Calculated properties

Compound  Space group  Functional  Result
LaYS3  Pnma, orthorhombic  r2SCAN+rVV10  mean Bader atomic volume of lanthanum 21.5 Å³; mean Bader atomic volume of yttrium 14.0 Å³; mean Bader atomic volume of sulfur 29.9 Å³
C26H24Br2CoN4O8  P-1, triclinic  r2SCAN+rVV10  effective mass of holes in a direction inclined at 13° to [101] 48 m_0